α-aluminium oxide in R-3c, substitutional Tc on the Al site, charge -2, atom: O with 3 Al at 1.77 to 1.89 Å and 1 Tc at 2.15 Å, 2.1 Å from the defect by PBEsol ΔSCF on r2SCAN geometries (remark: such values missed their lab check) → O 1s BE shift vs. pristine crystal -1.55 eV
B-doped wurtzite Al$_{0.67}$Sc$_{0.33}$N with B on 8.33% of cation sites, (0001) film, equibiaxial strain +3%, one SQS realization (Al$_{28}$Sc$_{16}$B$_{4}$N$_{48}$), single polarization domain by r²SCAN (remark: the same calculation in r2SCAN+rVV10 missed its lab check; functionals disagree widely) → piezoelectric modulus d$_{33}$,f of a laterally clamped film along the surface normal 21.90 pm/V
α-cristobalite SiO2(101) with 4.9 Cl per nm², butanethiol adsorbed, 1.63 nm² cell by r2SCAN+rVV10 → Δμ$_{z}$ of the cell on adsorption, with z along the outward normal and positive meaning positive end outward 0.06 e Å, zero-point energy correction to the adsorption energy 0.03 eV, adsorption entropy from harmonic vibrational frequencies at 250 °C and 1 bar -165 J/(mol K)
polar Pca2₁ Hf$_{0.5}$Zr$_{0.5}$O$_{2}$ containing Lu on 6.25% of cation sites together with compensating O-site vacancies on 1.56% of O sites, film orientation (111), biaxial strain -2%, alloy model: one Hf$_{15}$Zr$_{15}$Lu$_{2}$O$_{63}$ SQS, domain state: single, tensor axes: 1 = long axis, 3 = P direction from the fluorite reference by PBEsol (remark: not checked against measurements) → piezoelectric tensor element e33 -1.62 C/m², piezoelectric tensor element e31 -0.80 C/m², piezoelectric tensor element e32 -1.53 C/m², piezoelectric tensor element e15 -0.09 C/m², piezoelectric tensor element e24 0.77 C/m²